First-principles data

formula	system	method	remark	result
diamond (carbon)	substitutional scandium impurity, N↑ − N↓ equivalent to 0 μB at q = +1 and 1 μB at q = 0	hybrid DFT (HSE06)	the spin is unsure; may be a broken-symmetry spin state	donor level (+/0) above Ev 0.79 eV; donor ionization energy (+/0) 4.50 eV
polar o-HfO2 co-doped on the cation sublattice with Ca (3.12%) and Ta (6.25%)	zero pressure, single Hf29Ta2CaO64 SQS realization, uniform (no nucleation or domain walls) switching through the tetragonal phase	DFT (r2SCAN)	the same calculation in r2SCAN+rVV10 missed its lab check; real films switch at far lower fields	theoretical intrinsic coercivity from the steepest slope of the polarization-reversal path, forward 16.4 MV/cm; intrinsic coercive field for backward switching, from the steepest slope of the energy path 16.2 MV/cm